Calculated properties

We ran HSE on In on the Hf site adjacent to Ta on the Hf site in monoclinic HfO2 (ground-state configuration in each charge state) (remark: the supercell may bias an open shell's anisotropy; not checked against measurements) and found that its gradient of formation energy against tensile biaxial strain, (001) plane, charge -1, p-type limit (E_F at VBM) is -28 meV/% and its first derivative of the defect formation energy with respect to tensile strain, [100] uniaxial stress, q = -1, Fermi level pinned at the top of the valence band is -47 meV/%.
When Nb on the Zr site adjacent to Sr on the Zr site in monoclinic O2Zr (ground-state configuration in each charge state) is calculated with r²SCAN (remark: the pair may not be bound; the supercell may bias an open shell's anisotropy; not checked against measurements), the gradient of formation energy against tensile biaxial strain, (001) plane, charge -3, p-type limit (E_F at VBM) is -336 meV/% and the first derivative of the defect formation energy with respect to tensile strain, [100] uniaxial stress, q = -3, Fermi level pinned at the top of the valence band is -195 meV/%.
When N on the O site adjacent to Zr on the Ga site in beta-Ga2O3 (ground-state configuration in each charge state) is calculated with HSE (remark: the pair may not be bound; the supercell may bias an open shell's anisotropy; not checked against measurements), the gradient of formation energy against tensile biaxial strain, (001) plane, charge +1, p-type limit (E_F at VBM) is -221 meV/% and the first derivative of the defect formation energy with respect to tensile strain, [100] uniaxial stress, q = +1, Fermi level pinned at the top of the valence band is -56 meV/%.
We ran DD-r2SCAN on S on O's site next to Zr on Si's site in alpha-quartz SiO2 (P3221) (in its lowest form at each charge) (remark: the supercell may bias an open shell's anisotropy; not checked against measurements) and found that its gradient of formation energy against tensile biaxial strain, (001) plane, charge +1, p-type limit (E_F at VBM) is -115 meV/%, its strain sensitivity of the defect formation energy under [100] uniaxial tensile stress, signed minimum over orientations (q = +1, Fermi level at VBM) is -109 meV/% and its maximum strain derivative of the defect formation energy over orientations, uniaxial tension along [100], charge state +1, Fermi level at the VBM is 48 meV/%.
When F on the O site adjacent to La on the Zr site in zircon-type O4SiZr (ground-state configuration in each charge state) is calculated with DD-r2SCAN (remark: the supercell may bias an open shell's anisotropy; not checked against measurements), the gradient of formation energy against tensile biaxial strain, (001) plane, charge +1, p-type limit (E_F at VBM) is -284 meV/%, the strain sensitivity of the defect formation energy under [100] uniaxial tensile stress, signed minimum over orientations (q = +1, Fermi level at VBM) is -156 meV/% and the maximum strain derivative of the defect formation energy over orientations, uniaxial tension along [100], charge state +1, Fermi level at the VBM is -115 meV/%.
We ran DD-r2SCAN on Y on the Hf site adjacent to Y on the Hf site in zircon-type HfO4Si (ground-state configuration in each charge state) (remark: the supercell may bias an open shell's anisotropy; not checked against measurements) and found that its slope of the defect formation energy versus biaxial strain in the (001) plane (tensile positive) for charge state 0 is -423 meV/%, its dE_f/dε for uniaxial stress ∥ [100] (ε > 0 in tension, q = 0, min. over orientations) is -262 meV/% and its maximum ∂E_form/∂ε over orientations, uniaxial tension along [100] with lateral relaxation, charge state 0 is -139 meV/%.
We ran HSE on Zn on the Al site in rhombohedral AlLaO3 (R-3c, No. 167) (ground-state configuration in each charge state) (remark: rough, as the host's stress is far from linear; the supercell may bias an open shell's anisotropy; not checked against measurements) and found that its gradient of formation energy against tensile biaxial strain, (001) plane, charge +1, p-type limit (E_F at VBM) is -206 meV/%, its strain sensitivity of the defect formation energy under [100] uniaxial tensile stress, signed minimum over orientations (q = +1, Fermi level at VBM) is -68 meV/% and its maximum strain derivative of the defect formation energy over orientations, uniaxial tension along [100], charge state +1, Fermi level at the VBM is -18 meV/%.
We ran r²SCAN on C on the Al site adjacent to Y on the Al site in corundum (Al2O3) (ground-state configuration in each charge state) (remark: the supercell may bias an open shell's anisotropy; not checked against measurements) and found that its slope of the defect formation energy versus biaxial strain in the (001) plane (tensile positive) for charge state 0 is -222 meV/%, its dE_f/dε for uniaxial stress ∥ [100] (ε > 0 in tension, q = 0, min. over orientations) is -117 meV/% and its maximum ∂E_form/∂ε over orientations, uniaxial tension along [100] with lateral relaxation, charge state 0 is -35 meV/%.
When Ta on the Hf site adjacent to a vacant Zr site in HfO4Zr (Pc, No. 7) (alloy with ordered site occupancies, energetically preferred defect structure taken separately for each charge) is calculated with r²SCAN (remark: the supercell may bias an open shell's anisotropy; not checked against measurements), the gradient of formation energy against tensile biaxial strain, (001) plane, charge -4, p-type limit (E_F at VBM) is -76 meV/% and the first derivative of the defect formation energy with respect to tensile strain, [100] uniaxial stress, q = -4, Fermi level pinned at the top of the valence band is 64 meV/%.
We ran DD-r2SCAN on Zn on the Cu site adjacent to a vacant O site in Cu2O (Pn-3m, No. 224) (ground-state configuration in each charge state) (remark: the supercell may bias an open shell's anisotropy; not checked against measurements) and found that its minimum dE_f/dε over defect orientations for biaxial tensile strain in the (001) plane, charge state 0 is 29 meV/%, its largest (most positive or least negative) strain derivative of the formation energy among defect orientations, (001) biaxial tension, q = 0 is 31 meV/%, its dE_f/dε for uniaxial stress ∥ [110] (ε > 0 in tension, q = 0, min. over orientations) is 4 meV/% and its maximum ∂E_form/∂ε over orientations, uniaxial tension along [110] with lateral relaxation, charge state 0 is 13 meV/%.
When Si on the N site adjacent to Ti on the Si site in β-N4Si3 (ground-state configuration in each charge state) is calculated with HSE (remark: the spin is unsure; the supercell may bias an open shell's anisotropy; not checked against measurements), the gradient of formation energy against tensile biaxial strain, (001) plane, charge +2, p-type limit (E_F at VBM) is -167 meV/%, the strain sensitivity of the defect formation energy under [100] uniaxial tensile stress, signed minimum over orientations (q = +2, Fermi level at VBM) is -110 meV/% and the maximum strain derivative of the defect formation energy over orientations, uniaxial tension along [100], charge state +2, Fermi level at the VBM is 66 meV/%.
When La on the Ca site adjacent to a vacant F site in fluorite CaF2 (ground-state configuration in each charge state) is calculated with r²SCAN (remark: the supercell may bias an open shell's anisotropy; not checked against measurements), the gradient of formation energy against tensile biaxial strain, (001) plane, charge +1, p-type limit (E_F at VBM) is -84 meV/%, the strain sensitivity of the defect formation energy under [110] uniaxial tensile stress, signed minimum over orientations (q = +1, Fermi level at VBM) is -27 meV/% and the maximum strain derivative of the defect formation energy over orientations, uniaxial tension along [110], charge state +1, Fermi level at the VBM is -17 meV/%.
When Sc on the Y site in cubic O3Y2 (ground-state configuration in each charge state) is calculated with r²SCAN (remark: the supercell may bias an open shell's anisotropy; not checked against measurements), the minimum dE_f/dε over defect orientations for biaxial tensile strain in the (001) plane, q = -1, E_F at the VBM is 41 meV/%, the upper bound over defect orientations of the formation energy change per unit tensile biaxial strain in the (001) plane, charge -1, Fermi level at VBM is 44 meV/%, the strain sensitivity of the defect formation energy under [110] uniaxial tensile stress, signed minimum over orientations (q = -1, Fermi level at VBM) is -2 meV/% and the maximum strain derivative of the defect formation energy over orientations, uniaxial tension along [110], charge state -1, Fermi level at the VBM is 35 meV/%.
When Ni on the Sn site in rutile O2Sn (P42/mnm, No. 136) (ground-state configuration in each charge state) is calculated with r²SCAN (remark: the supercell may bias an open shell's anisotropy; not checked against measurements), the gradient of formation energy against tensile biaxial strain, (001) plane, charge -2, p-type limit (E_F at VBM) is -31 meV/% and the first derivative of the defect formation energy with respect to tensile strain, [100] uniaxial stress, q = -2, Fermi level pinned at the top of the valence band is -6 meV/%.